dried a-SiO2 with strained, exposed Si sites and 1.4 free OH/nm², MoCl5 adsorbed, 1.45 nm² cell by rev-vdW-DF2//r2SCAN+rVV10 (remark: not checked against measurements; one patch of a glass that a learned potential made; the slab has a lower form) → molecular adsorption energy (negative if bound) -0.77 eV